Al₂Ga₄BP₇ (space group R3m)
functional: hybrid DFT (HSE06)
theoretical widest band gap in the vicinity of the Fermi level: 1.498 eV
theoretical HOMO-LUMO gap: 1.498 eV

MgRbBO₃ (space group P2₁3), neutral missing oxygen atom, simulation box of 24 atoms
functional: DFT (r2SCAN)
theoretical widest band gap in the vicinity of the Fermi level: 3.074 eV
theoretical HOMO-LUMO gap: 3.074 eV

K4OBr2 (space group I4/mmm)
functional: r2SCAN+D3(BJ)
theoretical widest band gap in the vicinity of the Fermi level: 1.416 eV
theoretical HOMO-LUMO gap: 1.416 eV

Ge₂Sb₄S₃Te₅ (space group Cm)
functional: CAM-B3LYP
theoretical widest band gap in the vicinity of the Fermi level: 1.573 eV
theoretical HOMO-LUMO gap: 1.573 eV

ilmenite-type TiNiO₃, rhodium-on-titanium substitution, sublattice concentration 1/8
functional: DFT (PBEsol)
remark: not the ground state
theoretical widest band gap in the vicinity of the Fermi level: 0.342 eV
theoretical HOMO-LUMO gap: 0.000 eV

Cu₂MgSiSTe₃ (space group Cm), iodine-on-tellurium substitution (site 1 of 2), sublattice concentration 1/12
functional: hybrid DFT (HSE06)
theoretical widest band gap in the vicinity of the Fermi level: 0.829 eV
theoretical HOMO-LUMO gap: 0.829 eV
total magnetic moment per cell: 1 μ_B
largest local spin magnetic moment μ_spin: 0.245 μ_B

Zn8S5Se2Te (space group P3m1), neutral Se vacancy (site 1 of 2), 48-atom cell
functional: sX-LDA
theoretical widest band gap in the vicinity of the Fermi level: 0.790 eV
theoretical HOMO-LUMO gap: 0.790 eV

ZnSiO₃ (space group R3m), nitrogen-on-oxygen substitution (site 1 of 3), dopant: N, 4.76%
functional: vdW-DF2
theoretical widest band gap in the vicinity of the Fermi level: 1.036 eV
theoretical HOMO-LUMO gap: 1.036 eV

CuNO3 (space group R-3c), Ag substituting for Cu, 1 in 8
functional: hybrid DFT (HSE06)
theoretical widest band gap in the vicinity of the Fermi level: 1.590 eV
theoretical HOMO-LUMO gap: 1.590 eV

MoMg₃O₆ (space group R3), neutral magnesium-on-molybdenum antisite, simulation box of 70 atoms
functional: DD-RSH-CAM
theoretical widest band gap in the vicinity of the Fermi level: 1.396 eV
theoretical HOMO-LUMO gap: 1.331 eV
total magnetic moment per cell: 4 μ_B
largest local spin magnetic moment μ_spin: 0.686 μ_B

Pt₂RbSe₃ (space group R3̄m)
functional: DSH
theoretical widest band gap in the vicinity of the Fermi level: 1.974 eV
theoretical HOMO-LUMO gap: 1.974 eV

orthorhombic YLaO₃, barium-on-yttrium substitution, sublattice concentration 1/8
functional: DFT (r2SCAN)
theoretical widest band gap in the vicinity of the Fermi level: 3.782 eV
theoretical HOMO-LUMO gap: 0.858 eV

CdHg6Te7 (space group Cm)
functional: MN15
theoretical widest band gap in the vicinity of the Fermi level: 0.949 eV
theoretical HOMO-LUMO gap: 0.949 eV

Pb₃Mg₃P₂TeO₁₄ (space group P321), fluorine-on-oxygen substitution (site 3 of 3), sublattice concentration 1/28
functional: r2SCAN+rVV10
theoretical widest band gap in the vicinity of the Fermi level: 2.111 eV
theoretical HOMO-LUMO gap: 0.940 eV
experiment: undoped Pb3Mg3P2TeO14 (trigonal, P321): band gap = 4.96 eV

AuLiP₂ (space group Cc), neutral lithium-on-phosphorus antisite (5-fold site), simulation box of 32 atoms
functional: M06-2X
remark: doubtful
theoretical widest band gap in the vicinity of the Fermi level: 2.657 eV
theoretical HOMO-LUMO gap: 2.657 eV

SnIn₂Br₂I₂ (space group P1̄), neutral tin-on-indium antisite, simulation box of 35 atoms
functional: hybrid DFT (HSE06)
theoretical widest band gap in the vicinity of the Fermi level: 1.533 eV
theoretical HOMO-LUMO gap: 0.000 eV

AcIrH6 (space group R-3m), Zr substituting for Ac, 1 in 4
functional: OFR2
theoretical widest band gap in the vicinity of the Fermi level: 1.626 eV
theoretical HOMO-LUMO gap: 0.000 eV

CdCaPH (space group P6₃mc)
functional: PBEsol+D3
theoretical widest band gap in the vicinity of the Fermi level: 1.105 eV
theoretical HOMO-LUMO gap: 1.105 eV

AlIn₃PAs₃ (space group Pm)
functional: hybrid DFT (HSE06)
theoretical widest band gap in the vicinity of the Fermi level: 1.067 eV
theoretical HOMO-LUMO gap: 1.067 eV

HPbSeBr (space group C2/m)
functional: rVV10
theoretical widest band gap in the vicinity of the Fermi level: 1.516 eV
theoretical HOMO-LUMO gap: 1.516 eV

Al₃InBAs₅ (space group R3m), gallium-on-indium substitution, sublattice concentration 1/4
functional: HSE12s
theoretical widest band gap in the vicinity of the Fermi level: 0.485 eV
theoretical HOMO-LUMO gap: 0.485 eV

V₃TiO₈ (space group Pm), neutral missing vanadium atom (site 1 of 3), simulation box of 24 atoms
functional: HISS
remark: doubtful
theoretical widest band gap in the vicinity of the Fermi level: 2.346 eV

monoclinic FeNa₃F₆, neutral missing fluorine atom (site 1 of 3), simulation box of 40 atoms
functional: hybrid DFT (HSE06)
theoretical widest band gap in the vicinity of the Fermi level: 2.273 eV
theoretical HOMO-LUMO gap: 0.068 eV
total magnetic moment per cell: 19 μ_B
largest local spin magnetic moment μ_spin: 4.268 μ_B

SnScMgN₃ (space group Cc), phosphorus-on-nitrogen substitution (next to 1 Mg, 2 Sc and 1 Sn), sublattice concentration 1/24
functional: hybrid DFT (HSE06)
theoretical widest band gap in the vicinity of the Fermi level: 2.932 eV
theoretical HOMO-LUMO gap: 2.932 eV